Calculated properties

- hexagonal close-packed elemental ruthenium, Ru-vacancy-assisted migration of Ru-site In, path: the lowest for long-range travel: RPBE (remark: a rival form or path lies close; the same calculation in PBEsol missed its lab check) migration volume (positive if pressure raises the barrier) 2.9 Å3, strain derivative of the migration barrier for biaxial strain in the (001) plane (tensile positive) -88 meV/%, lower limit over orientations of the slope of hopping barrier versus tensile strain, uniaxial loading along [100] -66 meV/%, (∂Em/∂ε)_max over orientations, uniaxial stress along [100], tension positive 15 meV/%
- amorphous InGaZnO4 cooled from the melt at 270 K/ps, Zn atom (bonded to 4 O; 2.64 Å from the defect) at an O vacancy (charge 0; the missing O was bonded to 1 In, 1 Ga and 2 Zn; nearest metals Ga at 1.5 Å, Zn at 1.8 Å, In at 2.3 Å, Zn at 2.6 Å and Ga at 3.4 Å): LAK on r²SCAN geometries (remark: such values missed their lab check; a learned potential made the glass; the structure isn't a minimum in HSE06; includes a lasting rearrangement of the glass) ⁶⁷Zn quadrupolar coupling constant C_Q 42.7 MHz
- amorphous HfO2 with 6.7 OH/nm², reaction Si(nPr)(OMe)3 → Si(nPr)(OMe)2* + OMe* (with further changes of bonds; Si(nPr)(OMe)3 = trimethoxy(propyl)silane), A = 1.19 nm² per cell: optB88-vdW//r²SCAN+rVV10 (remark: r2SCAN+rVV10 missed its lab check on barriers; a lower path may exist; one patch of a glass that a learned potential made) energy barrier with respect to the adsorbed state 0.90 eV, transition-state energy relative to the separated reactants -0.68 eV
- one H2 molecule on free-standing pristine monolayer 1T-PtSe2, at the bottom of the physisorption potential well: r²SCAN+rVV10 vertical distance from the center of mass (COM) to the sheet's midplane 4.46 Å, acute angle between the molecule's axis and the sheet's normal 71 degrees, molecular Bader charge 0.00 e, shortest H(molecule)–Se(sheet) distance 3.42 Å, H-H bond length in the molecule 0.742 Å, maximum atomic displacement Δr_max within the membrane 0.00 Å
- clean Si(001)-2×1, with its top layer of Sb, reaction In (adatom) + Sb (top layer) → In (top layer) + Sb (adatom) (incorporation of an adatom), in-plane supercell area of 2.36 nm²: HSE06-D3(BJ)//r²SCAN+rVV10 (remark: not checked against measurements; includes a rearrangement of the surface) incorporation energy (negative if favourable) 0.72 eV
- SiMe(NMe2)3 adsorbed on α-cristobalite SiO2(101) with 4.9 single silanols per nm², adsorbed without dissociation, 0.61/nm²: ωB97M-V//r²SCAN+rVV10 (remark: the same calculation in r2SCAN+rVV10 missed its lab check) energy of adsorption, negative when adsorption is favorable -1.00 eV
- 2H-aluminium nitride, Li–H complex (Li_Al–H_i), ground-state structure at each charge state q: r2SCAN (remark: not checked against measurements) charge-state transition level (0/-) referenced to the VBM 0.63 eV, pressure coefficient of the (0/-1) transition level relative to the valence band maximum -3 meV/GPa, rate of change with pressure of EC − ET for the (0/-1) level 45 meV/GPa
- an adlayer of atomic Ti on Si-terminated C49-TiSi2(021) (axes a < c < b), 1.36 nm² cell: RPBE//rev-vdW-DF2 (remark: not checked against measurements; the surface itself rearranges) mean energy of formation per adsorbate from Ti(s) at 5.2 per nm² -0.19 eV
- beta-Si3N4 [P63/m], Ge on N's site, on the N site with 3 Si neighbours at a mean 1.73 Å, net spin 0 μB at charge +3 and 1 μB at charge +2, in a metastable form at charge +3: DD-r²SCAN (remark: one charge is never the lowest (negative U)) charge-state transition level (3+/2+) referenced to the VBM 0.57 eV, charge-state transition level (3+/2+) under the CBM 6.38 eV
- Si [P63/mmc], In on Si's site at the I3 (T2) stacking fault on (0001), charge -1: r²SCAN (VASP) (remark: not checked against measurements) segregation energy at the site closest to the fault plane (negative = bound) 0.026 eV
- neutral Al atom interacting with a neutral Pd atom in vacuum, lowest unrestricted SCF solution located: scalar-relativistic r²SCAN net number of unpaired electrons at 1.1 Å 1, net number of unpaired electrons at 1.2 Å 1, net number of unpaired electrons at 1.3 Å 1, net number of unpaired electrons at 1.4 Å 1, net number of unpaired electrons at 1.5 Å 1, net number of unpaired electrons at 1.6 Å 1
- an O vacancy near the interface of amorphous HfO2 on monolayer MoS2, 5.2 Å into the amorphous HfO2 from interface 1, at a site bonded to 4 Hf, Fermi level at the VBM of monolayer MoS2, against O2 molecules: HISS (remark: one site in one model; not checked against measurements) formation energy, charge state +1 3.62 eV, formation energy, charge state 0 6.41 eV